compound; space group; theory; bandwidth of hyperbolic dispersion [eV]; mean imaginary part of the interband dielectric function from 800 to 2500 nm
Pt₄Pd₄Mg; I4/mmm, No. 139; r2SCAN meta-GGA; 0.00; 62